Calculated properties

Task: estimate the DFT-HSE06 result for a (001) film of YAgS2 (about 12 Å thick (on the ordered crystal's own axes)).
Answer: calculated band gap E_g 2.81 eV

Q: What does DFT-PBEsol give for trigonal InGaTe (P3m1)?
A: The formation energy per atom is -0.15 eV per atom.